Simulation summary

crystal; symmetry; functional; result
rhombohedral Tl4CeY3Se8; R-3m; r2SCAN+rVV10; "energy above the convex hull 4 meV atom⁻¹; cohesion energy 4.62 eV per atom; density 6.60 g/cm³; SOC-corrected formation energy -1.558 eV per atom"
La4P2Cl3; P-3m1; r2SCAN+rVV10; "unscreened intraband plasma energy 3.12 eV; minimum Drude plasma frequency over polarization directions 0.14 eV; energy of the lowest-lying plasmon 1.88 eV; transparency bandwidth above the plasmon resonance 0.28 eV; percentage of solar radiation absorbed by an opaque slab 55 %; visible transmittance T_vis at a film thickness of 10 nm 84 %"
orthorhombic Hf2AlB2; Cmmm; DFT-r2SCAN; "11 component of the elastic stiffness tensor in Voigt notation 384 GPa; 12 component of the elastic stiffness tensor in Voigt notation 87.6 GPa; 13 component of the elastic stiffness tensor in Voigt notation 116 GPa; 22 component of the elastic stiffness tensor in Voigt notation 253 GPa; 23 component of the elastic stiffness tensor in Voigt notation 127 GPa; 33 component of the elastic stiffness tensor in Voigt notation 290 GPa"
tetragonal K8PbTe6; I-42m; r2SCAN+rVV10; "occupied Te 5s band center relative to the Fermi level -9.98 eV; number of electrons in occupied 5p states per Te atom 5.0; occupied Te 5p band center relative to the Fermi level -1.42 eV"